When an O atom (bonded to 3 In and 1 Zn; 3.26 Å from the defect) at interstitial H (charge -1; as a hydroxyl; nearest metals Ga at 2.4 Å, Zn at 2.6 Å, Ga at 2.6 Å, In at 2.7 Å and In at 2.9 Å) in a-InGaZnO$_{4}$ (cooling rate 3 K/ps) is calculated with r2SCAN meta-GGA (remark: not checked against measurements; a learned potential made the glass; metals trap two of the electrons, and in HSE06 such forms are almost never as stable as charge +1; includes a lasting rearrangement of the glass; without the cell's charged background, about 0.2 eV higher per unit of positive charge; with the core hole its sign may differ), the initial-state O 1s binding-energy shift (relative to its element's mean in the defect-free film) is -0.23 eV and the initial-state O 1s binding-energy shift (relative to the same atom without the defect) is -0.51 eV. We ran r2SCAN meta-GGA on an O atom (bonded to 3 Ga; 2.53 Å from the defect) at an O vacancy holding one H (charge -1; as H on metal; the missing O was bonded to 2 Ga and 1 Zn; nearest metals Zn at 1.9 Å, Ga at 2.0 Å, Ga at 2.7 Å, Ga at 3.2 Å and In at 3.4 Å) in amorphous indium gallium zinc oxide with an atomic ratio of In:Ga:Zn = 1:3:2 (remark: not checked against measurements; a learned potential made the glass; metals trap two of the electrons, and in HSE06 such forms are almost never as stable as charge +1; without the cell's charged background, about 0.2 eV higher per unit of positive charge; with the core hole its sign may differ) and found that its initial-state O 1s binding-energy shift (relative to its element's mean in the defect-free film) is -0.04 eV and its initial-state O 1s binding-energy shift (relative to the same atom without the defect) is -0.02 eV. We ran r2SCAN meta-GGA on an O atom (bonded to 2 In, 1 Ga and 1 Zn; 2.78 Å from the defect) at interstitial H (charge -1; as a hydroxyl; nearest metals In at 2.7 Å, In at 2.7 Å, In at 3.0 Å, In at 3.3 Å and In at 3.5 Å) in amorphous In-Ga-Zn oxide (In:Ga:Zn = 3:1:1) (remark: not checked against measurements; a learned potential made the glass; it may ionize in a larger cell; metals trap two of the electrons, and in HSE06 such forms are almost never as stable as charge +1; without the cell's charged background, about 0.2 eV higher per unit of positive charge; with the core hole its sign may differ) and found that its initial-state O 1s binding-energy shift (relative to its element's mean in the defect-free film) is 0.00 eV and its initial-state O 1s binding-energy shift (relative to the same atom without the defect) is -0.03 eV.